Calculated properties

DFT-r2SCAN gives Al substituting for Ga (8-fold site) in Y2Pt4NiGa3 (C222) (1 in 9) an electronic DOS in a window of about ±0.4 eV centered on the Fermi energy of 0.515 states/eV per atom.

DFT-PBEsol predicts that the (100) surface of orthorhombic Ba2Sr3Pd (Immm, #71) (t_film = 11.0 Å) has a work function Φ of 2.6 eV.

r2SCAN+SOC gives tetragonal La2ZrRh4Sb3 (P-4m2, #115) an electronic DOS in a window of about ±0.4 eV centered on the Fermi energy of 0.692 states/eV per atom.

PET-OMat-S (machine-learned potential) predicts that the (10-10) surface of hexagonal Ca2Mg3Ir (P63/mmc, #194) (t_film = 5.1 Å) has a surface energy γ of 0.6 J m-2.

DFT-r2SCAN predicts that hexagonal VRh3 (P63/mmc, #194) has a cell length a of 5.379 Å and a lattice constant c of 4.282 Å.

DFT-HSE06 predicts that a neutral antimony vacancy (VSb) (site 5 of 6) in rhombohedral In7AsSb6 (R3m, #160) (42-atom supercell, referenced to the pure elements) (remark: doubtful: it includes the strain energy of another functional's geometry) has an E_f of 2.8 eV.

DFT-HSE06 predicts that orthorhombic Sb4SiSe4S4 (Imm2, #44) has a median photon energy hν for optical transitions of 4.218 eV and a formation energy referenced to the F-43m phases of Sb4SiSe8 and Sb4SiS8 of 3.485 meV per atom.

HISS gives a lithium-on-palladium substitution (LiPd) in hexagonal PdCu2Sn2 (P-6m2, #187) (1/6 substitution) an electronic DOS in a window of about ±0.4 eV centered on the Fermi energy of 0.252 states/eV per atom.

DFT-PBEsol predicts that Sn4S3Se4Te (R3m) has an electronic DOS in a window of about ±0.4 eV centered on the Fermi energy of 0.234 states/eV per atom.

TASK gives a zinc-on-platinum substitution (ZnPt) in orthorhombic TaPt (Pmma, #51) (1/16 substitution) an electronic DOS in a window of about ±0.4 eV centered on the Fermi energy of 0.671 states/eV per atom.

HSE06@PBE predicts that monoclinic arsenic(III) selenide (As2Se3) (C2/m, #12) has a theoretical E_g^dir of 1.098 eV. In the lab, As2Se3 (phase not stated) shows a smallest direct gap of 2.2 eV (single crystal, optical absorption and photoconduction).

rev-vdW-DF2 predicts that Bi6SeS5Te3 (Cm) has a ΔH_f of -0.4 eV atom⁻¹.

r2SCAN+SOC predicts that Sn6Si5C (Cm) has an electronic DOS in a window of about ±0.4 eV centered on the Fermi energy of 0.120 states/eV per atom.

r2SCAN+rVV10 predicts that a cadmium-on-gallium substitution (CdGa) in triclinic Rb3GaF6 (P-1, #2) (1/4 substitution) has a total spin moment m_s of the cell of 1 μB and a maximum site-projected spin moment of 0.203 μB.

mBEEF predicts that orthorhombic SrCaSeS3 (Aem2, #39) has a reciprocal of the direction-averaged inverse hole effective mass of 0.536 m0 and a formation energy referenced to the P4/nbm phases of SrCaSe4 and SrCaS4 of 11.58 meV per atom.

DFT-PBEsol predicts that the (100) surface of V7Ge (I4/mmm) (4.2 Å film) has a theoretical band gap of 0.0 eV.